## reaction [CH3][N]1[SiH]2[N]([CH3])[C]12[CH3]* → cyclo[C(CH3)N(CH3)SiHN(CH3)]* on Ir(111)
harmonic transition-state theory on RPBE//rev-vdW-DF2 results
remark: it probably has a faster way to split; further bonds break past the saddle
log₁₀ of the backward rate constant kb (s⁻¹) at 300 °C: 5.9
base-10 logarithm of the reactive sticking coefficient at 300 °C: 0.0

## the reaction Al(C2H5)3I* + ScI2* → Al(C2H5)2I* + Sc(C2H5)I2* on Al/Sc-terminated Al3Sc(111)
harmonic transition-state theory on optB88-vdW//rev-vdW-DF2 results
remark: the same calculation in rev-vdW-DF2 missed its lab check on barriers; an adsorbate has partly split; the saddle is only one stage's, and another may be higher; DFT didn't follow the whole path
log10 of the reverse reaction rate per site in s⁻¹ at unit coverages and 300 °C: 2.6

## the reaction WBr3* → WBr2* + Br* on W(110)
harmonic transition-state theory on RPBE//rev-vdW-DF2 results
remark: no saddle, as the path falls straight to the products; a reactant or product has no intact minimum; further bonds break past the saddle
log10 of the reverse reaction rate per site in s⁻¹ at unit coverages and 300 °C: 0.0

## reaction Ti(CH3)Cl3* + SiH3* → Ti(CH3)Cl2* + SiH3Cl* on Si-terminated C49-TiSi2(021) (axes a < c < b)
harmonic transition-state theory on optB88-vdW//rev-vdW-DF2 results
remark: the same calculation in rev-vdW-DF2 missed its lab check on barriers; the surface itself rearranges; the barrier may be too low, as DFT didn't follow the whole path; DFT didn't follow the whole path
log10 of the reverse reaction rate per site in s⁻¹ at unit coverages and 300 °C: 1.5

## *SiIOCH(CH2N(CH3)2)(CH3) dissociation to *dmap + *SiI on the Ni termination of δ-Ni2Si(100) (unit cell with b < a < c), dmap: 1-dimethylamino-2-propoxide
harmonic transition-state theory on RPBE//rev-vdW-DF2 results
remark: a bond is so stretched that an adsorbate may be little more than its pieces; further bonds break past the saddle
log10 of the reverse reaction rate per site in s⁻¹ at unit coverages and 300 °C: 6.0

## the reaction SiCl3N(CH3)2* → SiCl2N(CH3)2* + Cl* on Co/Si-terminated CoSi(100)
harmonic transition-state theory on r2SCAN+rVV10//rev-vdW-DF2 results
remark: the same calculation in rev-vdW-DF2 missed its lab check on barriers; DFT didn't follow the whole path; the slab's lower magnetic state isn't used
log10 of the reverse reaction rate per site in s⁻¹ at unit coverages and 300 °C: -2.6
base-10 logarithm of the reactive sticking coefficient at 300 °C: -0.1

## the reaction HCl* + O* → OH* + Cl* on Sc/Si-terminated ScSi(010) (axes c < a < b)
harmonic transition-state theory on r2SCAN+rVV10//rev-vdW-DF2 results
remark: the same calculation in rev-vdW-DF2 missed its lab check on barriers; the program warned about an electronic state; only an estimate, as no saddle converged; a reactant or product has no intact minimum
log10 of the reverse reaction rate per site in s⁻¹ at unit coverages and 300 °C: -9.6

## decomposition of adsorbed SiH3OC(CH3)(CHC(CH3)(O)) to adsorbed acetylacetonate and adsorbed SiH3 on the ruthenium/silicon-terminated (110) face of RuSi in the CsCl structure, acac: acetylacetonate
harmonic transition-state theory on RPBE//rev-vdW-DF2 results
remark: it probably has a faster way to split
log10 of the reverse reaction rate per site in s⁻¹ at unit coverages and 300 °C: 3.7
base-10 logarithm of the reactive sticking coefficient at 300 °C: -13.3

## the reaction cyclo[CH2CH2CH2CHCH]* → cyclo[CH2CH2CHCHCH]* + H* on Ni(111)
harmonic transition-state theory on RPBE//rev-vdW-DF2 results
log10 of the reverse reaction rate per site in s⁻¹ at unit coverages and 300 °C: 8.4
base-10 logarithm of the reactive sticking coefficient at 300 °C: -9.9

## reaction Rh(C2H4)2(Cp)* + O* → Rh(C2H4)2* + cyclo[CH(O)CHCHCHCH]* on Rh(211)
harmonic transition-state theory on RPBE//rev-vdW-DF2 results
remark: a pose with a barely broken bond is lower; the barrier may be far too high, as the path may not begin at the reactant's lowest pose; only an estimate, as no saddle converged
log10 of the reverse reaction rate per site in s⁻¹ at unit coverages and 300 °C: -0.9

## Mo(CH3)F5* → MoF5* + CH3* on Mo(110)
harmonic transition-state theory on rev-vdW-DF2 results
remark: this method missed its lab check on barriers; no saddle, as the path falls straight to the products; a reactant or product has no intact minimum; further bonds break past the saddle
log10 of the reverse reaction rate per site in s⁻¹ at unit coverages and 300 °C: -1.4

## surface step AlH(CH3)2Cl* + RuCl3* → Al(CH3)2Cl* + RuHCl3* on the aluminum-terminated (100) face of RuAl
harmonic transition-state theory on rev-vdW-DF2 results
remark: this method missed its lab check on barriers; the barrier may be far too high, as the path may not begin at the reactant's lowest pose
log10 of the reverse reaction rate per site in s⁻¹ at unit coverages and 300 °C: 1.5